{"compound": "hexagonal GeO2", "system": "vacancy on the germanium sublattice paired with hydrogen at an interstitial site (V(Ge)–H(i)), lowest formation energy configuration for each q", "method": "DD-r²SCAN", "remark": "the supercell may bias an open shell's anisotropy; not checked against measurements", "slope of the formation energy with tensile biaxial strain in the (001) plane (charge 0) [meV/%]": 89, "slope of the formation energy with tensile strain under uniaxial stress along [100] (charge 0, minimum over orientations) [meV/%]": -13, "slope of the formation energy with tensile strain under uniaxial stress along [100] (charge 0, maximum over orientations) [meV/%]": 118}
{"compound": "beta-Ga2O3", "space_group": "C2/m", "system": "C on O's site, in its lowest form at each charge", "method": "DD-r²SCAN", "remark": "the supercell may bias an open shell's anisotropy; not checked against measurements", "slope of the formation energy with tensile biaxial strain in the (001) plane (charge -1, Fermi level at the valence band top) [meV/%]": -169, "slope of the formation energy with tensile strain under uniaxial stress along [100] (charge -1, Fermi level at the valence band top) [meV/%]": -31}
{"compound": "monoclinic ZrO2", "space_group": "P21/c", "system": "carbon-for-oxygen substitution paired with a nitrogen-for-oxygen substitution (CO–NO), lowest formation energy configuration for each q", "method": "hybrid DFT (HSE06)", "remark": "the supercell may bias an open shell's anisotropy; not checked against measurements", "slope of the formation energy with tensile biaxial strain in the (001) plane (charge +2, Fermi level at the valence band top) [meV/%]": -28, "slope of the formation energy with tensile strain under uniaxial stress along [100] (charge +2, Fermi level at the valence band top) [meV/%]": 4}
{"compound": "α-Al2O3", "space_group": "R-3c", "system": "Mg on Al's site, in its lowest form at each charge", "method": "HSEsol", "remark": "the supercell may bias an open shell's anisotropy; not checked against measurements", "slope of the formation energy with tensile biaxial strain in the (001) plane (charge +1, Fermi level at the valence band top) [meV/%]": -108, "slope of the formation energy with tensile strain under uniaxial stress along [100] (charge +1, Fermi level at the valence band top, minimum over orientations) [meV/%]": -50, "slope of the formation energy with tensile strain under uniaxial stress along [100] (charge +1, Fermi level at the valence band top, maximum over orientations) [meV/%]": -23}
{"compound": "HfO2", "space_group": "Pca21", "system": "Al on Hf's site next to N on O's site, in its lowest form at each charge", "method": "DD-r²SCAN", "remark": "the supercell may bias an open shell's anisotropy; not checked against measurements", "slope of the formation energy with tensile biaxial strain in the (001) plane (charge +3, Fermi level at the valence band top) [meV/%]": -64, "slope of the formation energy with tensile strain under uniaxial stress along [100] (charge +3, Fermi level at the valence band top) [meV/%]": -59}
{"compound": "β-Si3N4", "space_group": "P63/m", "system": "B on Si's site next to P on Si's site, in its lowest form at each charge", "method": "DFT (r2SCAN)", "remark": "the supercell may bias an open shell's anisotropy; not checked against measurements", "slope of the formation energy with tensile biaxial strain in the (001) plane (charge +1, Fermi level at the valence band top) [meV/%]": 176, "slope of the formation energy with tensile strain under uniaxial stress along [100] (charge +1, Fermi level at the valence band top, minimum over orientations) [meV/%]": 45, "slope of the formation energy with tensile strain under uniaxial stress along [100] (charge +1, Fermi level at the valence band top, maximum over orientations) [meV/%]": 61}
{"compound": "anatase TiO2", "space_group": "I41/amd", "system": "aluminum-for-titanium substitution paired with a vacancy on the oxygen sublattice (AlTi–VO), lowest formation energy configuration for each q", "method": "DFT (r2SCAN)", "remark": "the supercell may bias an open shell's anisotropy; not checked against measurements", "slope of the formation energy with tensile biaxial strain in the (001) plane (charge +2, Fermi level at the valence band top) [meV/%]": 20, "slope of the formation energy with tensile strain under uniaxial stress along [100] (charge +2, Fermi level at the valence band top, minimum over orientations) [meV/%]": -49, "slope of the formation energy with tensile strain under uniaxial stress along [100] (charge +2, Fermi level at the valence band top, maximum over orientations) [meV/%]": 65}
{"compound": "ZrHfO4", "space_group": "Pc", "system": "aluminum-for-zirconium substitution paired with a vacancy on the oxygen sublattice (AlZr–VO), chemically ordered alloy, most stable configuration at every charge state", "method": "DD-r²SCAN", "remark": "the supercell may bias an open shell's anisotropy; not checked against measurements", "slope of the formation energy with tensile biaxial strain in the (001) plane (charge 0) [meV/%]": 86, "slope of the formation energy with tensile strain under uniaxial stress along [100] (charge 0) [meV/%]": 12}